Li₃O [Pmmn, orthorhombic], no spin
functional: DFT (r2SCAN)
density: 1.37 g/cm³
cohesive energy: 3.36 eV/atom
states at Fermi level: 0.12 per eV per atom

TaSnCu₂Te₅ [P2/c, monoclinic]
functional: r2SCAN+rVV10
density: 6.84 g/cm³
energy above competing phases: 49 meV/atom
cohesive energy: 3.86 eV/atom
states at Fermi level: 0.20 per eV per atom

ZnBiBaF₇ [P2₁/c, monoclinic]
functional: DFT (r2SCAN)
density: 6.11 g/cm³
cohesive energy: 4.24 eV/atom

Ti₄Si [P4/nmm, tetragonal]
functional: DFT (r2SCAN)
density: 4.35 g/cm³
energy above competing phases: 131 meV/atom
cohesive energy: 4.98 eV/atom
states at Fermi level: 0.70 per eV per atom